DFT results

Formula; Space group; Case; Method; Result
TiCoAl; I4mm, #107; -0.5% uniaxial strain along [001]; DFT (PBEsol); electrical resistivity at 300 K 39.9 uOhm cm
Ba4Hf3ZrO12; P4/mmm, #123; -; LAK; computed Eg^dir 4.204 eV